Crystal & Space group & Theory & Result \\
\hline
ScWCl$_{6}$ & Fm$\bar{3}$m & r2SCAN+rVV10 & ΔH$_{f}$ -1.52 eV/atom \\
Ca$_{2}$Ag$_{3}$Pb & P$\bar{6}$m2 & r2SCAN & modulus of rigidity (G) 23 GPa; elastic modulus (E) 59 GPa \\